Formula	Symmetry	Method	Remark	Result
Ta4AlSi	I422	PBEsol	-	DOS within ~0.4 eV of EF 0.611 states/eV per atom
BaYAg4	C2/m	r2SCAN	-	DOS within ~0.4 eV of EF 0.582 states/eV per atom; frequency of the highest optical mode at Γ in the computed cell 153.8 cm-1
NiPt2Rh	P4/mmm	optPBE-vdW	-	DOS within ~0.4 eV of EF 1.547 states/eV per atom; near-EF spin polarization -24.11 %; highest spin magnetic moment among all atomic sites 0.722 μB
Co6CuRuAl4	I4mm	HSE06	doubtful: it relaxed to a cell whose proportions differ from the given one's by over 8%	DOS within ~0.4 eV of EF 0.213 states/eV per atom; near-EF spin polarization 31.11 %; highest spin magnetic moment among all atomic sites 1.875 μB; Co3CuAl2–Co3RuAl2 mixing energy (P4mm endmembers as reference) 2.593 meV per atom
Pd3Ag2AuO6	P2/m	TM	-	DOS within ~0.4 eV of EF 0.346 states/eV per atom; PdAgO2–PdAuO2 mixing energy (Pmmm endmembers as reference) -20.91 meV per atom
LaY4Ta2O12	Cm	r2SCAN	doubtful: a missing or small moment may come from starting with too little spin, or none	DOS within ~0.4 eV of EF 0.080 states/eV per atom
Ca4IrRh3Ag2	Cm	r2SCAN	-	DOS within ~0.4 eV of EF 0.643 states/eV per atom; frequency of the highest optical mode at Γ in the computed cell 233.4 cm-1; Ca2Rh2Ag–Ca2Ir2Ag mixing energy (Immm endmembers as reference) 9.381 meV per atom
Y2C electride	-	MS-B86bl	-	DOS within ~0.4 eV of EF 0.714 states/eV per atom